Calculated properties

When CdP2 (space group I4122) (+1.5% shear strain between [110] and [001]) is calculated with SevenNet-0 (machine-learned potential), the E(ε) − E(0) is 0.261 meV atom⁻¹ and the σ_shear is 0.236 GPa.
When YBiTe3 (space group R3m) (+0.8% biaxial strain in the (0001) plane) is calculated with MACE-MPA-0+D3(BJ) (machine-learned potential), the E(ε) − E(0) is 0.844 meV atom⁻¹ and the mean in-plane stress σ∥ (positive = tensile) is 0.502 GPa.
We ran rigid-ion Morse (force field) on ordered ZnSn0.5Ge0.5O3 (space group R3) (+3% uniaxial strain along [0001]) and found that its E(ε) − E(0) is 8.293 meV atom⁻¹ and its uniaxial tensile stress (negative in compression) is 8.795 GPa.
We ran PET-OMat-S (machine-learned potential) on ordered Hf0.5Ti0.5WO4 (space group Pmmm) (-1.6% biaxial strain in the (010) plane) (remark: doubtful: it relaxed to a cell whose proportions differ from the given one's by over 8%) and found that its E(ε) − E(0) is 11.07 meV atom⁻¹ and its mean in-plane stress σ∥ (positive = tensile) is -9.553 GPa.
We ran PET-OMAD-S (machine-learned potential) on B2 RuAl (space group Pm-3m) (-4.5% uniaxial strain along [001]) and found that its E(ε) − E(0) is 18.19 meV atom⁻¹ and its uniaxial tensile stress (negative in compression) is -10.46 GPa.
We ran SevenNet-0 (machine-learned potential) on CdIn4As4S (space group R3m) (+1.5% biaxial strain in the (10-10) plane, other dimensions held) and found that its E(ε) − E(0) is 3.590 meV atom⁻¹ and its mean in-plane stress σ∥ (positive = tensile) is 1.274 GPa.
When NbVO5 (space group Cm) (+2.25% shear strain between [010] and [100]) is calculated with PBE, the E(ε) − E(0) is 0.555 meV atom⁻¹ and the σ_shear is 0.599 GPa.
When CsNbWO6 (space group Imma) (+4.5% biaxial strain in the (100) plane, other dimensions held) is calculated with PET-OMat-S (machine-learned potential), the E(ε) − E(0) is 54.17 meV atom⁻¹ and the mean in-plane stress σ∥ (positive = tensile) is 10.88 GPa.